First-principles data

Calculations on Ti3ZrPb4O12 in #107 (temperature: 300, bands: hse06, carriers: holes, doping: 19) with derived from HSE06 and from r2SCAN's bands fitted to HSE06's (with spin-orbit coupling) yield a computed Eg^SOC of 3.25 eV.

With derived from HSE06 and from r2SCAN's bands fitted to HSE06's (with spin-orbit coupling), we obtain for ZnBeI4 in I-4 (temperature: 300, bands: hse06, carriers: holes, doping: 19) a computed Eg^SOC of 3.96 eV.

Calculations on SrHgTi2O6 in P42/nmc (gap: HSE06, wavelength: 589, thickness: 500) with HSE06 (with r2SCAN's spin-orbit coupling added) yield a computed Eg^SOC of 3.03 eV and a computed band gap indirectness with SOC (E_dir − Eg) of 0.00 eV.

Calculations on GaPN2 in #4 with derived from HSE06 and from r2SCAN's bands fitted to HSE06's (with spin-orbit coupling) yield a computed Eg^SOC of 2.90 eV.